Calculated properties

CdF3H in P21/c, No. 14 by HSE06 => theoretical bandgap 6.07 eV
C5H6S4 in C2/c by r²SCAN+rVV10 => theoretical bandgap 2.35 eV
perovskite iron titanium trioxide in Pnma, No. 62 by HSE06 => theoretical bandgap 2.00 eV
AsNbTe in Immm, No. 71 by HSE06 => theoretical bandgap 0.00 eV
Br4PbTl2 in Pbam, No. 55 by HSE06 => theoretical bandgap 3.30 eV
ramsdellite-type titanium(IV) oxide by GW (G0W0 from r²SCAN) => theoretical bandgap 4.22 eV; vs expt.: TiO2 (phase not stated): band gap = 3.2 eV
ordered Sr0.75Ca0.25Rh2 in R3m, No. 160 by HSE06 => theoretical bandgap 0.00 eV
AsPdSb in P213, No. 198 by HSE06 => theoretical bandgap 0.00 eV
CuScSnTe3 in P21/m, No. 11 by HSE06 => theoretical bandgap 0.91 eV
O6SnSr2Zr in Fm-3m, No. 225 by HSE06 => theoretical bandgap 5.88 eV
C10H16Br4Se in C2/c by HSE06 => theoretical bandgap 3.83 eV
Au5CaPd in I-4m2, No. 119 by r2SCAN => theoretical bandgap 0.00 eV